Computed values

Compound & System & Functional & Remark & Thermodynamic threshold energy at 0 K [eV] \\
\hline
gas-phase dissociative ionization e⁻ + RhMeCl2 → RhCl2 + CH3⁺ + 2 e⁻ & - & ωB97M-V//ωB97X-D3(BJ) & not checked against measurements; a ground state's spin is unsure & 11.59 \\
the gas-phase dissociative ionization e⁻ + iPrNH2 → CH3CHNH2 + CH3⁺ + 2 e⁻ & parent molecule: isopropylamine & PBE0-D3(BJ)//ωB97X-D3(BJ) & - & 13.33 \\